Simulation summary

Formula  Space group  System  Theory  Result
LiInSb  F-43m  wavelength: 250, thickness: 10  r2SCAN meta-GGA  CIELAB b* 4; metric chroma (C*) 16; solar-weighted absorptance of a planar surface 48 %; light transmittance τv for a 10-nm-thick layer 23 %; width of the hyperbolic energy window 0.00 eV
cubic Cu2MgSc  Fm-3m  wavelength: 250, thickness: 10  DFT (PBEsol)  CIELAB b* 2; metric chroma (C*) 3; solar-weighted absorptance of a planar surface 33 %; visible light transmittance of a film 10 nm thick 44 %; width of the hyperbolic energy window 0.00 eV; polarised reflectance contrast ΔR at 250 nm 0 points
orthorhombic RhMg2BaH8  Pmmm  wavelength: 633, thickness: 10  r2SCAN meta-GGA  CIELAB b* 7; metric chroma (C*) 27; solar-weighted absorptance of a planar surface 59 %; visible light transmittance of a film 10 nm thick 91 %; width of the hyperbolic energy window 0.13 eV; polarised reflectance contrast ΔR at 633 nm 43 points
rhombohedral BiHgLi5  R3m  wavelength: 555, thickness: 10  r2SCAN meta-GGA  CIELAB b* -4; metric chroma (C*) 9; solar-weighted absorptance of a planar surface 49 %; visible light transmittance of a film 10 nm thick 32 %; width of the hyperbolic energy window 0.25 eV; polarised reflectance contrast ΔR at 555 nm 33 points